Formula; Space group; Method; Density of states within about 0.4 eV of the Fermi level [states/eV per atom]
InB4P5; Cm; r2SCAN meta-GGA; 0.054
Ca2Pd3Si; R-3m, #166; MS0; 0.344